Simulation summary

When Al substituting for Ge (site 2 of 2) in Ge2Bi2Te5 in R3m (1 in 8) is calculated with rVV10 (remark: doubtful: the moment doesn't fit the electron count, so bands are partly filled on this k-mesh), the net spin magnetic moment per cell is 0.834 μB and the largest single-site spin moment (m_max) is 0.137 μB.

When gold replacing germanium in pyrite-type GeN2 in Pa-3 (substitution level 1/8) is calculated with DFT (LDA) (remark: doubtful), the net spin magnetic moment per cell is 0.273 μB and the largest single-site spin moment (m_max) is 0.093 μB.